Calculated properties

When MoCuAl (Fmmm) is calculated with r2SCAN, the volume is 14.1 Å³ per atom.